Calculated properties

Crystal; Space group; Functional; Result
Al1 H1 O2; Pnnm; r²SCAN+D3(BJ); calculated smallest direct gap 7.010 eV
Hf3 S5 Se1; P3m1; PBE+D3(BJ); compression modulus 39 GPa